First-principles data

Ru(0001) without adsorbates, one impact of a neutral 5 eV H atom, incident along the normal, on a line that passes 0.77 Å from Ru at the top and 1.30 Å from Ru 2.0 Å below the top, slab at 0 K, depths below the host's highest atom, negative above it by r2SCAN molecular dynamics (remark: one trajectory, not a mean; leaves out the loss to the electrons, which may be larger) -> nearest-neighbor distance d_NN of the projectile at 0.3 fs 2.82 Å, nearest-neighbor distance d_NN of the projectile at 2.1 fs 2.21 Å, nearest-neighbor distance d_NN of the projectile at 3.8 fs 1.63 Å, nearest-neighbor distance d_NN of the projectile at 6 fs 1.11 Å, nearest-neighbor distance d_NN of the projectile at 8.1 fs 1.56 Å, nearest-neighbor distance d_NN of the projectile at 9.8 fs 1.42 Å
single free-standing layer of hexagonal BN, one impact of a neutral 5 eV Cl atom, incident along the normal, on a line that passes 0.71 Å from B at the top and 0.73 Å from N at the top, slab at 0 K, depths below the host's highest atom, negative above it by r2SCAN molecular dynamics (remark: one trajectory, not a mean) -> nearest-neighbor distance d_NN of the projectile at 165.9 fs 3.72 Å
Si(100)-(2×1) surface with all dimers doubly occupied by Cl (one per dimer atom), one impact of a neutral 25 eV Xe atom, incident along the normal, on a line that passes 1.91 Å from Si 1.2 Å below the top and 0.14 Å from Si 2.5 Å below the top, slab at 0 K, depths below the host's highest atom, negative above it by r2SCAN molecular dynamics (remark: one trajectory, not a mean) -> nearest-neighbor distance d_NN of the projectile at 1.3 fs 4.06 Å, nearest-neighbor distance d_NN of the projectile at 11.6 fs 3.60 Å, nearest-neighbor distance d_NN of the projectile at 22.3 fs 3.19 Å, nearest-neighbor distance d_NN of the projectile at 33.2 fs 2.89 Å, nearest-neighbor distance d_NN of the projectile at 44.5 fs 2.76 Å, nearest-neighbor distance d_NN of the projectile at 56.1 fs 2.87 Å
W(110) without adsorbates, one impact of a neutral 25 eV Xe atom, incident along the normal, on a line that passes 0.87 Å from W at the top and 0.84 Å from W 2.1 Å below the top, slab at 0 K, depths below the host's highest atom, negative above it by r2SCAN molecular dynamics (remark: one trajectory, not a mean) -> nearest-neighbor distance d_NN of the projectile at 1.3 fs 4.65 Å, nearest-neighbor distance d_NN of the projectile at 11.6 fs 4.04 Å, nearest-neighbor distance d_NN of the projectile at 22.3 fs 3.41 Å, nearest-neighbor distance d_NN of the projectile at 33 fs 2.79 Å, nearest-neighbor distance d_NN of the projectile at 44.1 fs 2.19 Å, nearest-neighbor distance d_NN of the projectile at 54.8 fs 1.88 Å
β-Si₃N₄ (0001) with 6.0 NH₂ and 6.0 NH per square nanometre, in which 4.0 NH₂ per square nanometre have been exchanged for F, one impact of a neutral 50 eV Ar atom, incident along the normal, on a line that passes 1.43 Å from F 0.2 Å below the top and 1.64 Å from H 0.8 Å below the top, slab at 0 K, depths below the host's highest atom, negative above it by r2SCAN molecular dynamics (remark: one trajectory, not a mean) -> nearest-neighbor distance d_NN of the projectile at 33.7 fs 2.01 Å, nearest-neighbor distance d_NN of the projectile at 74.9 fs 2.24 Å, nearest-neighbor distance d_NN of the projectile at 164.5 fs 2.55 Å, nearest-neighbor distance d_NN of the projectile at 238.1 fs 2.56 Å, nearest-neighbor distance d_NN of the projectile at 312.4 fs 2.28 Å
uncovered alpha-Al₂O₃(0001) surface, one impact of a neutral 25 eV Ar atom, incident along the normal, aimed at a point 0.1 Å from the highest Al atom, on a line that passes 0.10 Å from Al at the top and 1.61 Å from O 0.1 Å below the top, slab at 0 K, depths below the host's highest atom, negative above it by r2SCAN molecular dynamics (remark: one trajectory, not a mean) -> nearest-neighbor distance d_NN of the projectile at 87.6 fs 3.07 Å, nearest-neighbor distance d_NN of the projectile at 108.6 fs 3.34 Å, nearest-neighbor distance d_NN of the projectile at 129.6 fs 3.68 Å, nearest-neighbor distance d_NN of the projectile at 150.6 fs 3.93 Å, nearest-neighbor distance d_NN of the projectile at 171.6 fs 4.35 Å
hydroxylated monoclinic HfO2(001), with 7.6 bridging OH per nm², after adding 7.6 HF per nm², one impact of a neutral 25 eV Ar atom, incident along the normal, on a line that passes 1.80 Å from H 0.1 Å above the top and 0.96 Å from F 0.9 Å below the top, slab at 0 K, depths below the host's highest atom, negative above it by r2SCAN molecular dynamics (remark: one trajectory, not a mean) -> nearest-neighbor distance d_NN of the projectile at 1.2 fs 2.97 Å, nearest-neighbor distance d_NN of the projectile at 7.1 fs 2.48 Å, nearest-neighbor distance d_NN of the projectile at 13 fs 2.10 Å, nearest-neighbor distance d_NN of the projectile at 19 fs 1.83 Å, nearest-neighbor distance d_NN of the projectile at 22.8 fs 1.68 Å, nearest-neighbor distance d_NN of the projectile at 27.1 fs 1.76 Å
α-cristobalite SiO2(101) with 4.9 Si-H per nm², one impact of a neutral 25 eV Ar atom, incident along the normal, aimed at a point 0.1 Å from the highest Si atom, on a line that passes 0.68 Å from H 1.3 Å above the top and 0.10 Å from Si at the top, slab at 0 K, depths below the host's highest atom, negative above it by r2SCAN molecular dynamics (remark: one trajectory, not a mean) -> nearest-neighbor distance d_NN of the projectile at 51.2 fs 2.22 Å, nearest-neighbor distance d_NN of the projectile at 78.4 fs 3.13 Å, nearest-neighbor distance d_NN of the projectile at 103.8 fs 3.74 Å